crystal & system & method & remark & result \\
\hline
reduced-density amorphous InGaZnO4 (ρ = 5.24 g cm⁻³) & In atom (with a share of the trapped electrons; neighbours O at 2.08, 2.21 and 2.25 Å; nearest metal Zn at 2.66 Å; 2.96 Å from the defect) at interstitial H (charge -1; as a hydroxyl; nearest metals Ga at 2.5 Å, In at 2.6 Å, In at 2.9 Å, Ga at 2.9 Å and In at 3.0 Å) & r²SCAN ΔSCF & not checked against measurements; a learned potential made the glass; metals trap two of the electrons, and in HSE06 such forms are almost never as stable as charge +1; includes a lasting rearrangement of the glass; without the cell's charged background, about 0.2 eV higher per unit of positive charge & EB(In 3d) − ⟨EB(In 3d, defect-free film)⟩ -0.22 eV \\
the gas-phase reaction Al(Me-amd)Cl2 → AlCl2 + Me-amd & Me-amd: N,N'-dimethylacetamidinate & ωB97M-V//PBE0-D3(BJ) & not checked against measurements & heat of reaction, ΔH, at 298 K 521.1 kJ/mol \\
a-In–Ga–Zn–O with cation ratio In:Ga:Zn = 1:2:1 & In atom (neighbours O at 2.06, 2.09, 2.17, 2.19 and 2.24 Å; nearest metal Ga at 2.71 Å; 4.98 Å from the defect) at an O vacancy (charge +1; the missing O was bonded to 1 Ga and 3 Zn; nearest metals Zn at 1.8 Å, Zn at 1.8 Å, Zn at 2.1 Å, Ga at 2.7 Å and In at 3.5 Å) & r²SCAN & a learned potential made the glass; it may ionize in a larger cell; this form is never the stable one in HSE06 & atomic s spin population ρs in the PAW sphere 0.005 electrons; spin-up minus spin-down p occupancy of the atom's PAW sphere 0.001 electrons; d spin density integrated over the atom's PAW sphere 0.000 electrons \\
amorphous indium gallium oxide with an atomic In:Ga ratio of 3:1 & In atom (bonded to 5 O; to 6 O without the defect; 2.52 Å from the defect) at an O vacancy holding one H (charge +1; as H on metal; the missing O was bonded to 3 In and 1 Ga; nearest metals Ga at 1.7 Å, In at 2.2 Å, In at 2.5 Å, Ga at 3.3 Å and In at 3.4 Å) & r²SCAN & not checked against measurements; a learned potential made the glass; without the cell's charged background, about 0.2 eV higher per unit of positive charge; with the core hole its sign may differ & initial-state contribution to the In 1s binding energy shift from the average over In atoms in the defect-free film 0.04 eV; initial-state In 1s core-level binding energy shift relative to the same atom in the defect-free structure 0.32 eV \\